Computed values

* Na4Be(NH2)6 (Fdd2): r2SCAN shifted to the HSE06 gap a-axis refractive index at 589 nm 1.61, index of refraction for b-polarized light (589 nm) 1.60, refractive index n_c at 589 nm 1.60
* RbPu(CO3)2 (C2/c): r2SCAN shifted to the HSE06 gap n(589 nm) at 18° from c 1.60, index of refraction for b-polarized light (589 nm) 1.69, principal refractive index at 589 nm (39° from a) 1.71
* Cm5Tc2O12 (C2/m): r2SCAN shifted to the HSE06 gap index of refraction for b-polarized light (589 nm) 1.99, n(589 nm) at 22° from c 2.39, principal refractive index at 589 nm (39° from a) 2.51
* PrO(NO3) (Aem2): r2SCAN+rVV10 shifted to the HSE06 gap a-axis refractive index at 589 nm 1.86, index of refraction for b-polarized light (589 nm) 1.92, refractive index n_c at 589 nm 1.81
* Sn3BrF5 (P21/c): r2SCAN shifted to the HSE06 gap principal refractive index at 589 nm (30° from a) 2.03, index of refraction for b-polarized light (589 nm) 2.07, n(589 nm) at 11° from c 2.08
* C3H5NS2 (P-1): r2SCAN+rVV10 shifted to the HSE06 gap n(589 nm) at 24° from c 1.69, refractive index at 589 nm for light polarized at 43° to b 1.98, refractive index at 589 nm for light polarized at 48° to b 2.20
* C32H30Fe2N4O2 (P-1): r2SCAN+rVV10 shifted to the HSE06 gap principal refractive index at 589 nm (25° from a) 1.79, refractive index at 589 nm for light polarized at 26° to b 1.82, n(589 nm) at 43° from c 1.96
* Na5SnP3 (P21/c): r2SCAN shifted to the HSE06 gap index of refraction for b-polarized light (589 nm) 3.28, principal refractive index at 589 nm (12° from a) 3.42, n(589 nm) at 19° from c 3.45